When CH3 adsorbed on Ru(0001) precovered with 5.9 O per nm² (1.02 nm² cell) is calculated with rev-vdW-DF2, the nearest surface Ru distance from adsorbate C is 2.22 Å and the max. C-H bond length (adsorbate) is 1.14 Å. We ran rev-vdW-DF2 on CN adsorbed on Al/Ru-terminated RuAl(110) and found that its nearest surface Ru distance from adsorbate C is 1.92 Å, its nearest surface Al distance from adsorbate C is 2.22 Å, its nearest surface Ru distance from adsorbate N is 2.08 Å, its nearest surface Al distance from adsorbate N is 2.29 Å and its intra-adsorbate C–N bond length is 1.24 Å.